Computed values

Compound & Space group & Case & Theory & Remark & Result \\
\hline
Ag$_2$TeSe$_4$ & Pbam & phosphorus atom occupying a selenium lattice site ($\mathrm{P_{Se}}$) (2-fold site), on 1 of 16 sublattice sites & LDA & doubtful: it includes the strain energy of another functional's geometry & substitution energy 0.1 eV \\
GeSiO$_4$ & Pc & (010) surface, slab thickness = 21.2 Å & r2SCAN & - & surface energy 1.7 J/m2 \\
Ti$_4$C$_3$Sb & C2/m & - & r2SCAN & - & volume 13 Å³/atom \\
Co3Pt4Ni2 & C2/m & - & r2SCAN & - & lattice constant a 8.137 Å; lattice constant b 3.796 Å; lattice constant c 7.870 Å; density 15.25 g/cm³; mean distance to the nearest neighbour 2.565 Å; β of the conventional cell 105.7 ° \\
Hf2ZrNbS8 & P-3m1 & Sb substituting for S (site 1 of 4), 1 in 24 & HSE06+D3(BJ) & - & density of states within about 0.4 eV of the Fermi level 0.212 states/eV per atom \\
Sc$_5$PSe$_4$ & I4/m & (100) surface, slab thickness = 12.8 Å & HSE06 & doubtful: it includes the strain energy of another functional's geometry & surface energy 0.9 J/m2 \\
InAuSc & P$\bar{6}$2m & - & PET-OMat-S (machine-learned potential) & - & volume 21 Å³/atom \\
Ni$_4$PdPt$_3$ & P4mm & - & EAM (force field) & - & volume 13 Å³/atom \\
aluminum oxide chloride & - & 2D sheet & MS2 & - & calculated widest gap near the Fermi level 4.889 eV; calculated gap between filled and empty levels 4.889 eV \\
Nb$_2$CSSe & P3m1 & 2D sheet, 1 layer thick & LDA & - & density of states within about 0.2 eV of the Fermi level 0.240 states/eV per atom \\
Na2ZnGeO4 & Pc & neutral Na vacancy (site 2 of 2), 32-atom cell & PBEsol & - & net spin moment of the cell 1 μB; largest spin moment on one atom 0.114 μB \\
Sn$_2$RuLa$_6$ & P$\bar{6}$2m & (10$\bar{1}$0) surface, slab thickness = 21.8 Å & HSE06 & - & calculated band gap 0.0 eV \\
Zn$_2$CdMgTe$_4$ & Pm & arsenic atom occupying a tellurium lattice site ($\mathrm{As_{Te}}$) (next to 1 Cd, 2 Mg and 1 Zn), x_As = 12.5% & r2SCAN & doubtful & net spin moment of the cell 0.182 μB; largest spin moment on one atom 0.041 μB \\
Sn$_3$U & P4/mmm & neutral tin vacancy ($\mathrm{V_{Sn}}$) (site 1 of 2), 32-atom supercell, U-rich conditions & PET-OMat-S (machine-learned potential) & - & defect formation energy 0.5 eV \\
Ir4CuGa3 & I4/mmm & neutral Cu vacancy, 32-atom cell & PBEsol & - & density of states within about 0.4 eV of the Fermi level 0.427 states/eV per atom \\
NbTi$_4$CN$_4$ & I4/mmm & - & HSEsol & - & density of states within about 0.4 eV of the Fermi level 0.333 states/eV per atom \\